DFT results

Task: estimate the r²SCAN result for Ba3Nb4O12 (Im-3m, #229).
Answer: magnetization M 0.00 μB/atom